{"formula": "C in place of Si close to the boundary between the SiO₂ film and the 4H-SiC(112̄0) substrate", "case": "on the 4H-SiC side, 3.8 Å from interface 1, site with 4 C nearest neighbors", "xc": "TASK", "remark": "one site in one model; shallow levels aren't counted", "stable charge across the gap of 4H-SiC [e]": 0.00}